Simulation summary

With WC, we obtain for Ru₄Rh (space group I4/mmm) a volume of 13.6 A^3/atom. Calculations on ordered RbSnCl₁.₅I₁.₅ (space group Pmmm) (under 0.5 GPa) with PBE yield a volume of 41.1 A^3/atom. Calculations on CoCuGaSb (space group Pmc2₁) (ε_biax = +2% in the (001) plane) with SevenNet-l3i5 (machine-learned potential) yield a volume of 15.9 A^3/atom. With SevenNet-l3i5 (machine-learned potential), we obtain for GaAlO3 (space group R3c) (-2% uniaxial strain along [0001]) a volume of 9.3 A^3/atom.